Calculated properties

sodium indium tungstate (NaInW₂O₈) (space group #13), ordered P2/c structure with 100% unlike-atom pairs by PBEsol0 (remark: doubtful: it includes the strain energy of another functional's geometry) -> energy per atom referenced to the P2/c-ordered phase with 0% unlike pairs 7.524 meV per atom